Computed values

## Mg2Pb3S4Se (space group R3m)
r2SCAN+SOC results
hole mass (harmonic mean over directions): 0.698 m_e